DFT-r2SCAN predicts that the (100) surface of Mg2Cd3S3Se2 (space group Imm2) (4.2 Å film) has an ionization potential of 5.99 eV.

DFT-PBEsol gives Zn replacing In (next to 2 As and 2 P) in In3Ga2P4As (space group I-4m2, no. 119) (substitution level 1/9) (remark: doubtful: it relaxed to a cell whose proportions differ from the given one's by over 8%) an energy of substitution of 0.39 eV.

DFT-HSE06 predicts that the (110) surface of Fe5Pt2PdNi2 (space group P4/mmm, no. 123) (t_film = 7.4 Å) has a net spin moment of 1.86 Bohr magnetons per atom.

DFT-HSE06 predicts that a neutral vacant F site in Li2HfF6 (space group P-31m, no. 162) (27-atom supercell) has a calculated largest gap near E_F of 6.583 eV, a calculated highest occupied to lowest unoccupied eigenvalue gap of 1.868 eV, a net magnetic moment of the simulation cell (spin only) of 1 μ_B and a maximum local spin moment of 0.106 μ_B.

DFT-HSE06 predicts that a slab model of the (100) surface of Sr2CoPtO6 (around 8 angstroms thick, outermost oxygen swapped out for sulfur) has a net spin moment of 0.30 Bohr magnetons per atom.

DFT-r2SCAN gives β-ZrSi (space group Cmcm, no. 63) an electronic DOS in a window of about ±0.4 eV centered on the Fermi energy of 0.320 states/eV per atom.

HISS gives the (010) surface of MgCdSSe (space group Pmc2_1, no. 26) (t_film = 14.4 Å) an ionization potential of 7.05 eV.

HISS+SOC predicts that Rb3CoH6 (space group Fm-3m) has a calculated E_gap of 5.35 eV.

DFT-r2SCAN predicts that SrSiAs2O8 (space group C2/m, no. 12) has an a-axis lattice constant of 7.902 Å, a cell parameter along the b axis of 5.207 Å, a lattice constant c of 7.329 Å, a volumetric mass density of 4.344 g/cm^3, a mean nearest-neighbour distance of 1.759 Å and a conventional unit cell angle β of 93.94 deg.

HSE06+D3(BJ) predicts that a neutral O interstitial in AlBNP (space group R3m) (64-atom cell) has a calculated largest gap near E_F of 1.494 eV and a calculated highest occupied to lowest unoccupied eigenvalue gap of 1.494 eV.

DFT-PBEsol predicts that a neutral Gd-on-Mn antisite in GdMnGe2O7 (space group Cmme, no. 67) (44-atom supercell, elemental reference states) has a defect formation enthalpy ΔH_f of -3.86 eV.

DFT-r2SCAN gives the (100) surface of Sc3Ir2Cu (space group Cmmm, no. 65) (t_film = 4.6 Å) a mean nearest-neighbour distance of 2.642 Å, a film thickness t from the outermost nuclear positions of 2.494 Å and a minimum interatomic distance of 2.605 Å.

DFT-PBEsol predicts that Au2Bi3 (space group P6_3/mmc, no. 194) (remark: doubtful) has an electronic DOS in a window of about ±0.2 eV centered on the Fermi energy of 0.450 states/eV per atom.

DFT-PBEsol gives the (010) surface of IrB (space group Pnma, no. 62) (t_film = 7.6 Å) a surface energy σ of 2.44 J/m^2.

DFT-r2SCAN gives the (010) surface of Sr2Bi2O2Te3 (space group C2/m, no. 12) (t_film = 6.4 Å) a work function of 4.06 eV.

DFT-r2SCAN predicts that Sc replacing Y in CaY2Pd (space group P4/mmm, no. 123) (substitution level 1/16) has an a-axis lattice constant of 3.549 Å, a lattice constant c of 9.335 Å, a ⟨d_NN⟩ (dopant site, 13-fold coordination) of 3.423 Å and a relative change in volume per atom of -0.939 %.

DFT-r2SCAN gives a neutral Mg-on-Ir antisite in Mg2IrCu3 (space group R-3m, no. 166) (24-atom supercell, elemental reference states) a defect formation enthalpy ΔH_f of 1.18 eV.

DFT (LDA) predicts that Pb replacing Zn in chalcopyrite ZnSiP2 (substitution level 1/8) (remark: doubtful) has a net magnetic moment of the simulation cell (spin only) of 0.000 μ_B.

DFT-r2SCAN predicts that ZnGa2S2TeSe (space group P1, no. 1) has an atomic volume of 24.2 A^3/atom.

BEEF-vdW predicts that Ba2LaO3 (space group Immm, no. 71) (remark: doubtful: it includes the strain energy of another functional's geometry) has an E_form of -2.74 eV atom⁻¹.

r2SCAN+rVV10 gives the (001) surface of scheelite LuPO4 (t_film = 8.2 Å) an electron affinity (EA) of 2.00 eV.

DFT-HSE06 predicts that Sr2Sc2Ag2TeSe5 (space group Cm, no. 8) has a calculated E_gap of 1.83 eV.

HISS gives the (110) surface of WPt5Cu4 (space group P4/mmm) (5.9 Å film) a work function of 5.15 eV.

DFT-PBEsol predicts that W replacing Ta in TaGe2 (space group P3_212, no. 153) (substitution level 1/9) has an electronic DOS in a window of about ±0.4 eV centered on the Fermi energy of 0.324 states/eV per atom.

DFT-r2SCAN predicts that a neutral vacant Al site (next to 6 Al and 6 Cr) in TiCrAlC (space group P-6m2, no. 187) (32-atom supercell) has an average outward relaxation of the first-neighbor shell around the defect of 0.027 Å and a displacement d_max of the most displaced host atom of 0.056 Å.

DFT-PBEsol gives the (001) surface of MnP-type PtSi (t_film = 8.9 Å) an electronic DOS in a window of about ±0.2 eV centered on the Fermi energy of 0.387 states/eV per atom.

rVV10 gives Hf3ZrZn2In5 (space group Pm) (remark: doubtful: it includes the strain energy of another functional's geometry) an energy relative to the composition-weighted average of Zr4Zn2In5 and Hf4Zn2In5 in their P2/m forms of 2.359 meV per atom.

DFT-r2SCAN gives Si substituting for Ge (site 3 of 3) in Ca2NbPt3Ge4 (space group C222) (1 in 12) an electronic DOS in a window of about ±0.4 eV centered on the Fermi energy of 0.421 states/eV per atom.

DFT-PBEsol gives a neutral vacant Lu site in LuScCu2O2Se2 (space group P4mm, no. 99) (32-atom supercell) a calculated largest gap near E_F of 1.299 eV and a calculated highest occupied to lowest unoccupied eigenvalue gap of 0.000 eV.

DFT (LDA) predicts that a neutral vacant F site (site 2 of 6) in Ag3SbF12 (space group P-1, no. 2) (32-atom supercell) (remark: doubtful) has a net magnetic moment of the simulation cell (spin only) of 0.287 μ_B and a maximum local spin moment of 0.064 μ_B.

PBEsol+D3(BJ) predicts that Zn replacing Cd (site 1 of 2) in Ba2Cd2Sb3 (space group C2/m, no. 12) (substitution level 1/8) (remark: doubtful: it includes the strain energy of another functional's geometry) has an energy of substitution of 0.32 eV.

DFT-PBEsol predicts that the (10-10) surface of Ca2HfIr3 (space group P6_3/mmc, no. 194) (t_film = 14.7 Å) has a surface energy σ of 1.53 J/m^2.